compound  case  functional  remark  result
dissociation of SiClOCH(CH₂N(CH₃)₂)(CH₃)* into dmap* and SiCl* on the Ni-terminated δ-Ni₂Si(100) surface (axes b < a < c)  dmap: 1-dimethylamino-2-propoxide  optB88-vdW//rev-vdW-DF2  not checked against measurements  surface reaction energy ΔE, each adsorbate in its own cell 0.50 eV
CH₃CHCH₂(a) → CH₃CHCH(a) + H(a) on the Ru(10-15) facet  -  RPBE//rev-vdW-DF2  not checked against measurements  surface reaction energy ΔE, each adsorbate in its own cell 0.34 eV
*CNH → *CN + *H on the Si/Ti-terminated Ti₅Si₃(0001) facet  -  r2SCAN+rVV10//rev-vdW-DF2  not checked against measurements; run without spin, with rev-vdW-DF2's change with spin added; the program warned about an electronic state  surface reaction energy ΔE, each adsorbate in its own cell -1.31 eV
amorphous HfO₂ with 6.7 OH/nm²  reaction MoCl5 → MoCl4* + Cl*, 1.19 nm² cell  optB88-vdW//r2SCAN+rVV10  not checked against measurements; one patch of a glass that a learned potential made; other bonds change too  E(adsorbed products) − E(separated reactants) -3.34 eV
pristine (100) surface of TiN  reaction WF6 → WF5* + F* at a full inhibitor layer of aniline (bound by aniline → C6H6N* + ½ H2; 4.5 per nm²), less one molecule per cell,, 1.78 nm² cell  optB88-vdW//r2SCAN+rVV10  not checked against measurements  E(adsorbed products) − E(separated reactants) -3.30 eV
the reaction Sc(cyclo[CCHCHCHCH])* → Sc* + cyclo[CCHCHCHCH]* on Al/Sc-terminated Al3Sc(111) precovered with 10.3 N per nm²  1.16 nm² cell  r2SCAN+rVV10//rev-vdW-DF2  this method puts whole depositions too far uphill; the surface itself rearranges; the layer rearranges into a higher form than its reference, and a lower one may exist; may include a further rebuilding of the surface  surface reaction energy ΔE, each adsorbate in its own cell -0.20 eV
amorphous SiO2 with 4.1 OH per nm²  reaction Ru(PhEt)(Et-chd) → Ru(PhEt)* + Et-chd (Ru(PhEt)(Et-chd) = (1-ethyl-1,4-cyclohexadiene)(ethylbenzene)ruthenium) at a full inhibitor layer of butylphosphonic acid (bound by BuPO3H2 + OH* → PC4H10O3* + H2O; 3.4 per nm²), 1.45 nm² cell  rev-vdW-DF2//r2SCAN+rVV10  not checked against measurements; a spectator ligand has slipped on or left its metal; one patch of a glass that a learned potential made; the slab has a lower form  reaction energy including product desorption, relative to the separated reactants 3.69 eV
reaction Co(CH₃NC(CH₃)NCH₂)* → Co* + CH₃NC(CH₃)NCH₂* on Al/Co-terminated CoAl(110)  -  RPBE//rev-vdW-DF2  this method puts whole depositions too far uphill; the program warned about an electronic state; may include the slab's own magnetism  surface reaction energy ΔE, each adsorbate in its own cell 0.35 eV
F/NH-terminated amorphous Si₃N₄ (4.3 F nm⁻², 4.3 NH nm⁻²)  reaction N-H* + Hf(NMe2)4 → N-Hf(NMe2)3* + HNMe2 (Hf(NMe2)4 = tetrakis(dimethylamido)hafnium), 1.16 nm² cell  r2SCAN+rVV10  not checked against measurements; its edge-sharing tetrahedra may be unusually reactive; one patch of a glass that a learned potential made; the slab has a lower form  E(adsorbed products) − E(separated reactants) -1.83 eV; reaction energy including product desorption, relative to the separated reactants -0.88 eV; product desorption energy 0.95 eV
elementary step CHCN* + * → CH* + CN* on W(110)  -  rev-vdW-DF2  not checked against measurements  surface reaction energy ΔE, each adsorbate in its own cell -1.27 eV
amorphous Al₂O₃ with 7.2 OH/nm²  reaction [C4H9O3P]H* + Hf(NMe2)4 → [C4H9O3P]Hf(NMe2)3* + HNMe2 (Hf(NMe2)4 = tetrakis(dimethylamido)hafnium) at a full inhibitor layer of butylphosphonic acid (bound by BuPO3H2 + OH* → PC4H10O3* + H2O; 5.4 per nm²), 1.11 nm² cell  rev-vdW-DF2//r2SCAN+rVV10  not checked against measurements; a chelated product may be lower; a product has no bond to the surface, and might desorb; one patch of a glass that a learned potential made; other bonds change too; the reference layer relaxed to a lower form; the slab has a lower form  E(adsorbed products) − E(separated reactants) -0.81 eV; reaction energy including product desorption, relative to the separated reactants -0.21 eV
conversion of Al(N(CH₃)₂)2* and TiF₄* to Al(N(CH₃)₂)2F* and TiF₃* on aluminum-terminated γ-TiAl(110)  -  rev-vdW-DF2  this method puts whole depositions too far uphill  surface reaction energy ΔE, each adsorbate in its own cell 0.38 eV
the reaction SiHBr* → SiBr* + H* on Si-terminated TaSi2(10-12)  -  rev-vdW-DF2  not checked against measurements; the surface itself rearranges  surface reaction energy ΔE, each adsorbate in its own cell -0.20 eV
amorphous Ga2O3  reaction Ga-O + H2O → Ga-OH + H-O of one molecule with one Ga-O bond, at one 1.84 Å bond picked as typical, with the attacked Ga bonded to 4 O, and the leaving O to 3 Ga at angles of 114° and 114° to the bond  rev-vdW-DF2 on r2SCAN+rVV10 geometries  the same calculation in r2SCAN+rVV10 missed its lab check on reaction energies; a learned potential made the glass; other bonds change too; the search is unsure in glasses with a metal; the attacked bond doesn't fully break  reaction energy relative to the gas-phase molecule and the pristine glass (negative = exothermic) 0.05 eV
reaction SiH₄* + Br* → SiH₃* + HBr* on the Mo(111) surface  -  rev-vdW-DF2  not checked against measurements  surface reaction energy ΔE, each adsorbate in its own cell 0.68 eV
the reaction CH3CHCO* + O* → CH2CHCO* + OH* on Co(0001)  -  RPBE//rev-vdW-DF2  not checked against measurements  surface reaction energy ΔE, each adsorbate in its own cell 0.24 eV